DFT results

a freestanding ZrO$_2$ membrane with (110) faces and 6 cation layers, derived from the tetragonal P42/nmc polymorph (hkl in the 3.6 × 3.6 × 5.2 Å cell setting, NH-for-O substitution at 1 per 26 Å² on each face) was studied in LDA on r2SCAN+rVV10 geometries (remark: not checked against measurements), where its energy of the crystal that it was cut from relative to the bulk monoclinic (P21/c) phase equals 54.7 meV per cation.
Within one-shot HSE06 on r2SCAN+rVV10 orbitals and geometries, a freestanding (011)-oriented HfO$_2$ thin film 8 cation layers thick, cut from the ferroelectric orthorhombic Pca2_1 phase (polarization along c, 2 OH⁻ adsorbed on the positive surface and 2 H⁺ on the negative surface per 37 Å² cell) (remark: not checked against measurements) is found to have an energy of the crystal that it was cut from relative to the bulk monoclinic (P21/c) phase of 71.9 meV per cation.
a freestanding (101)-oriented Hf$_{0.5}$Zr$_{0.5}$O$_2$ thin film 8 cation layers thick, cut from the ferroelectric orthorhombic Pca2_1 phase ([001] polar axis, Hf and Zr on alternating atomic planes, H$_2$O adsorbed on both surfaces at 2 per 37 Å² each) was studied in one-shot HSE06 on r2SCAN+rVV10 orbitals and geometries (remark: not checked against measurements), where its energy of the crystal that it was cut from relative to the bulk monoclinic (P21/c) phase equals 66.1 meV per cation.